β-Sn in I41/amd, (001) surface, 6.3 Å film; r2SCAN+rVV10 (remark: doubtful); density of states within about 0.2 eV of the Fermi level: 0.544 states/eV per atom
In6P4SbAs in Cm; GFN1-xTB (tight binding); bulk modulus: 62 GPa
orthorhombic SrH2 (001) surface, 10.8 Å film; PBEsol; surface energy: 0.62 J/m²
AlScY2O6 in R-3, neutral aluminum vacancy defect, 40-atom cell, from the pure elements; r2SCAN; defect formation energy: 13.16 eV
Mo2Hf2CN in Cmmm, sulfur-for-nitrogen substitution, 1 in 4; PBE (remark: doubtful: it includes the strain energy of another functional's geometry); substitution energy: 2.34 eV
Ag2CsI3 in Cmcm, neutral iodine antisite on the silver site, 24-atom cell, from the pure elements; PBE (remark: doubtful: it includes the strain energy of another functional's geometry); defect formation energy: 0.74 eV
antifluorite Rh2P (111) surface, 12.7 Å film; PBEsol; mean distance to the nearest neighbour: 2.363 Å; distance between the film's outermost nuclei: 10.95 Å; shortest distance between two atoms: 2.352 Å
PbSi2N4 in I-42d, Sb substituting for Pb, 1 in 4; PBE; lattice constant a: 6.919 Å; lattice constant c: 7.027 Å; mean distance from the doped site to its 4 nearest neighbours: 2.011 Å; change in volume per atom: -0.269 %
Be2Si2As3P in Pm; rSCAN; density of states within about 0.4 eV of the Fermi level: 0.049 states/eV per atom
ordered Ga0.375Al0.625As in P3m1, neutral oxygen interstitial, 48-atom cell, from the pure elements; SevenNet-0 (machine-learned potential); defect formation energy: -1.23 eV
L12 Al3Sc; PBEsol; density of states within about 0.4 eV of the Fermi level: 0.324 states/eV per atom
ordered Hf0.25Zr0.75Se2 in P-3m1, two-dimensional crystal, 2 layers; rev-vdW-DF2; electron affinity: 5.40 eV
IrPd2NiGe2 in P-4m2, (001) surface, 12.9 Å film; PBEsol; density of states within about 0.2 eV of the Fermi level: 0.485 states/eV per atom
Zn2MnCa (100) surface in P4/nmm, 8.1 Å film; LDA; net moment: 0.00 μB per atom
ZrTiO4 in P2/c, (001) surface, 7.6 Å film; rigid-ion Morse (force field); surface energy: 1.44 J/m²
PbSiSn2 in Cm; vdW-DF-C09; density of states within about 0.4 eV of the Fermi level: 0.137 states/eV per atom; energy of mixing from SiSn and PbSn in the Cm structure: 54.62 meV/atom